Calculated properties

Crystal  Symmetry  System  Method  Remark  Result  observed
cubic cesium hexafluoronickelate(IV)  Fm-3m, #225  -  the Bethe-Salpeter equation (on r2SCAN's bands)  -  BSE binding energy of the lowest singlet exciton 4.670 eV; E(first bright exciton) − E(S1) 2551 meV; first bright exciton's total oscillator strength 0.60 per nm³; exciton singlet–triplet splitting 635.3 meV  -
B2 CaPd  -  -  r2SCAN meta-GGA  -  D_calc 5.64 g/cm3; E_hull (compound itself excluded from the hull) 9 meV/atom; density of states at the Fermi level 0.34 per eV per atom  -
defect chalcopyrite cadmium gallium telluride  -  -  DD-RSH-CAM with spin-orbit coupling  -  computed difference between the lowest direct and fundamental band gaps (E_dir − Eg) in DD-RSH-CAM 0.07 eV  -
orthorhombic Sr2PtN  Cmcm, #63  -  r2SCAN, from the Fermi surface  -  directionally averaged Drude plasma energy 2.48 eV  -
tetragonal Sr2FeRuO4  I4/mmm, #139  -  r2SCAN meta-GGA  -  D_calc 5.87 g/cm3; E_hull (compound itself excluded from the hull) 200 meV/atom; E_coh 5.29 eV/atom  -
hexagonal MgAl2C2  P6_3/mmc, #194  -  r2SCAN, with polar phonons by Feynman's polaron  -  electron large-polaron effective mass 0.350 m_e; Fröhlich polaron mass for holes 0.635 m_e  -
tetragonal CaMg5TlF  P4/nmm, #129  -  r2SCAN+rVV10  -  net spin moment 0.00 μB/atom  -
monoclinic Hg3Ta2O2F8  C2/m, #12  -  r2SCAN+rVV10 with independent particles and HSE06's gap, where absorption reaches 1 per μm  by direct transitions alone, 0.19 eV above the indirect gap  photon energy at which the absorption coefficient reaches 1 μm⁻¹ 3.15 eV  -
orthorhombic KNa2  Imma, #74  -  r2SCAN meta-GGA  -  ΔEf 0.04 eV/atom  KNa2 (C14, P63/mmc): formation enthalpy = -3.13 kJ/mol
HfGeS  P4/nmm  -  r2SCAN meta-GGA  -  300 K resistivity of 8-nm-wide square nanowires calculated with the r²SCAN functional 54.6 uOhm cm  -
Ca5MgW2O12  R3  -  r2SCAN meta-GGA  -  D_calc 5.19 g/cm3; E_coh 6.11 eV/atom  -
rhombohedral TlInTe  R-3m, #166  -  r2SCAN+rVV10  -  ΔEf -0.28 eV/atom  -
monoclinic SiCH2Br2  C2/m, #12  -  r2SCAN+rVV10  -  ΔEf -0.48 eV/atom  -
powellite (calcium molybdate)  -  -  r2SCAN+rVV10  -  net spin moment 0.00 μB/atom  -
tetragonal CaTiN2  I-42d, #122  wavelength: 1064  at 1064 nm, r2SCAN carried to HSE06's gap by Miller's rule  -  largest phase-matchable effective SHG coefficient at 1064 nm 0.00 pm/V; squared phase-matched non-linear coefficient over refractive index cubed at 1064 nm 0.00 pm²/V²; powder SHG coefficient at 1064 nm 15.99 pm/V; maximum second-order NLO coefficient d with the second harmonic co-polarized with the 1064 nm pump 21.85 pm/V  -
orthorhombic HgScO2F  Pmmm, #47  -  HSE06 hybrid DFT  -  net spin moment 0.00 μB/atom  -